Calculations on tetragonal Ti3Zn5 (No. 139) with r2SCAN yield a plasma frequency ω_p of 3.39 eV, an rms band velocity at the Fermi level of 4.10 ×10⁵ m/s, a resistivity–mean free path product (ρλ) of 18.7 ×10⁻¹⁶ Ω m², a minimum plasma energy ħω_p of 2.45 eV, a largest intraband plasma frequency of 3.78 eV and a product of resistivity and electron mean free path along the most favourable axis of 15.5 ×10⁻¹⁶ Ω m².
Calculations on orthorhombic Fe5Ga (No. 65) with r2SCAN yield a plasma frequency ω_p of 5.46 eV, an rms band velocity at the Fermi level of 5.22 ×10⁵ m/s, a resistivity–mean free path product (ρλ) of 10.9 ×10⁻¹⁶ Ω m², a minimum plasma energy ħω_p of 5.30 eV, a largest intraband plasma frequency of 5.72 eV and a product of resistivity and electron mean free path along the most favourable axis of 8.78 ×10⁻¹⁶ Ω m².
Calculations on tetragonal Ca2Au4Zn3In (No. 115) with r2SCAN yield a plasma frequency ω_p of 5.17 eV, an rms band velocity at the Fermi level of 7.11 ×10⁵ m/s, a resistivity–mean free path product (ρλ) of 14.2 ×10⁻¹⁶ Ω m², a minimum plasma energy ħω_p of 3.52 eV, a largest intraband plasma frequency of 5.83 eV and a product of resistivity and electron mean free path along the most favourable axis of 11.3 ×10⁻¹⁶ Ω m².
With r2SCAN, we obtain for orthorhombic Ca3Ir8B6 (No. 69) a plasma frequency ω_p of 3.09 eV, an rms band velocity at the Fermi level of 5.13 ×10⁵ m/s, a resistivity–mean free path product (ρλ) of 27.4 ×10⁻¹⁶ Ω m², a minimum plasma energy ħω_p of 2.75 eV, a largest intraband plasma frequency of 3.43 eV and a product of resistivity and electron mean free path along the most favourable axis of 22.5 ×10⁻¹⁶ Ω m².
Calculations on Hf6ZrAl (Amm2) with r2SCAN yield a plasma frequency ω_p of 3.02 eV, an rms band velocity at the Fermi level of 2.96 ×10⁵ m/s, a resistivity–mean free path product (ρλ) of 17.2 ×10⁻¹⁶ Ω m², a minimum plasma energy ħω_p of 2.46 eV, a largest intraband plasma frequency of 3.32 eV and a product of resistivity and electron mean free path along the most favourable axis of 14.5 ×10⁻¹⁶ Ω m².
Calculations on orthorhombic ScMgCu10 (No. 47) with r2SCAN yield a plasma frequency ω_p of 5.72 eV, an rms band velocity at the Fermi level of 6.47 ×10⁵ m/s, a resistivity–mean free path product (ρλ) of 10.3 ×10⁻¹⁶ Ω m², a minimum plasma energy ħω_p of 4.73 eV, a largest intraband plasma frequency of 6.76 eV and a product of resistivity and electron mean free path along the most favourable axis of 7.86 ×10⁻¹⁶ Ω m².
Calculations on tetragonal La2Ni4PtSb3 (No. 115) with r2SCAN yield a plasma frequency ω_p of 3.26 eV, an rms band velocity at the Fermi level of 3.35 ×10⁵ m/s, a resistivity–mean free path product (ρλ) of 16.7 ×10⁻¹⁶ Ω m², a minimum plasma energy ħω_p of 2.31 eV, a largest intraband plasma frequency of 3.64 eV and a product of resistivity and electron mean free path along the most favourable axis of 14.1 ×10⁻¹⁶ Ω m².
With r2SCAN, we obtain for Fe6Co2N (I4/mmm) a plasma frequency ω_p of 3.10 eV, an rms band velocity at the Fermi level of 3.10 ×10⁵ m/s, a resistivity–mean free path product (ρλ) of 17.3 ×10⁻¹⁶ Ω m², a minimum plasma energy ħω_p of 2.91 eV, a largest intraband plasma frequency of 3.45 eV and a product of resistivity and electron mean free path along the most favourable axis of 13.2 ×10⁻¹⁶ Ω m².
Calculations on tetragonal TiPdIn2 (No. 123) with r2SCAN yield a plasma frequency ω_p of 3.80 eV, an rms band velocity at the Fermi level of 4.91 ×10⁵ m/s, a resistivity–mean free path product (ρλ) of 17.6 ×10⁻¹⁶ Ω m², a minimum plasma energy ħω_p of 3.56 eV, a largest intraband plasma frequency of 4.24 eV and a product of resistivity and electron mean free path along the most favourable axis of 17.2 ×10⁻¹⁶ Ω m².
Calculations on orthorhombic Ca3Pd2Ga2 (No. 57) with r2SCAN yield a plasma frequency ω_p of 2.22 eV, an rms band velocity at the Fermi level of 3.25 ×10⁵ m/s, a resistivity–mean free path product (ρλ) of 35.7 ×10⁻¹⁶ Ω m², a minimum plasma energy ħω_p of 1.45 eV, a largest intraband plasma frequency of 2.92 eV and a product of resistivity and electron mean free path along the most favourable axis of 23.1 ×10⁻¹⁶ Ω m².
With r2SCAN, we obtain for tetragonal Np2Se5 (No. 137) a plasma frequency ω_p of 3.94 eV, an rms band velocity at the Fermi level of 4.65 ×10⁵ m/s, a resistivity–mean free path product (ρλ) of 25.1 ×10⁻¹⁶ Ω m², a minimum plasma energy ħω_p of 0.72 eV, a largest intraband plasma frequency of 4.80 eV and a product of resistivity and electron mean free path along the most favourable axis of 18.0 ×10⁻¹⁶ Ω m².
Calculations on monoclinic La8RuIn2 (No. 12) with r2SCAN yield a plasma frequency ω_p of 2.22 eV, an rms band velocity at the Fermi level of 2.61 ×10⁵ m/s, a resistivity–mean free path product (ρλ) of 27.9 ×10⁻¹⁶ Ω m², a minimum plasma energy ħω_p of 1.93 eV, a largest intraband plasma frequency of 2.58 eV and a product of resistivity and electron mean free path along the most favourable axis of 22.0 ×10⁻¹⁶ Ω m².